DFT results

| formula | system | method | remark | shortest bond length Ru-Ru [Å] | longest bond length Ru-Ru [Å] | shortest bond length Ru-C (to the adsorbate) [Å] | longest bond length Ru-C (to the adsorbate) [Å] |
|---|---|---|---|---|---|---|---|
| bare Ru(0001) | surface Ru atom (bonded to 9 Ru, and to 2 C of the adsorbate; level with the adsorbate-free surface's top heavy atom; one of 2 alike) beside the adsorbed product of the step RuCp2 → C10H9Ru* + H* (RuCp2 dissociates at a C-H bond of a ring), coverage 0.99 per nm² | r2SCAN+rVV10 | the product may have lower forms | 2.59 | 2.74 | 2.38 | 2.39 |